DFT results

Q: What does transition-state theory on HSE06-D3(BJ)//r²SCAN+rVV10 give for the reaction H2S → SH* + H* (dissociative adsorption) on adsorbate-free rutile TiO2(110) (1.15 nm² cell) (remark: r2SCAN+rVV10 missed its lab check on barriers; sensitive to the slab's thickness)?
A: The log k (base 10, s⁻¹) referenced to the adsorbed state, T = 100 °C is 11.2, the log k (base 10, s⁻¹) referenced to the adsorbed state, T = 200 °C is 11.4, the log k (base 10, s⁻¹) referenced to the adsorbed state, T = 300 °C is 11.5 and the log k (base 10, s⁻¹) referenced to the adsorbed state, T = 400 °C is 11.6.

Q: What does r²SCAN+rVV10 give for the reaction Al* + F* + H2O(g) → Al(OH)* + HF(g) at a top Al atom (originally bonded to 3 F and 3 O) on fluorinated α-Al2O3(0001) with 10.2 F/nm² (in a rebuilt form of the surface, 1.37 nm² cell) (remark: not checked against measurements; the surface has many rebuilt forms, and lower ones may exist)?
A: The ligand uptake energy (negative = exothermic) is -0.18 eV.